{"formula": "Ti2Rh2In3", "sg": "No. 166", "xc": "DFT-r2SCAN", "V/N [Å3/atom]": 18.2}
{"formula": "IrInSn2", "sg": "No. 63", "xc": "DFT-r2SCAN", "V/N [Å3/atom]": 21.5}
{"formula": "La3Al4Si2", "sg": "No. 12", "xc": "DFT-r2SCAN", "V/N [Å3/atom]": 23.9}
{"formula": "C16H12ClNOS", "sg": "No. 2", "xc": "r²SCAN+rVV10", "V/N [Å3/atom]": 10.6}